At the ωB97M-V//ωB97X-D3(BJ) level, gaseous Ga(SiCl3)Cl2 (name: dichloro(trichlorosilyl)gallium) shows a root-mean-square radius of the orbital emptied by vertical ionization of 2.5 Å.

According to a collision-limit estimate on ωB97M-V//PBE0-D3(BJ), the gas-phase reaction SiCl(OH)3 → SiCl(OH)2 + OH (remark: not checked against measurements) has a log10 of an upper bound on the high-pressure rate constant in s⁻¹ (200 °C) of -43.8, a log10 of an upper bound on the high-pressure rate constant in s⁻¹ (300 °C) of -33.0 and a log10 of an upper bound on the high-pressure rate constant in s⁻¹ (400 °C) of -25.4.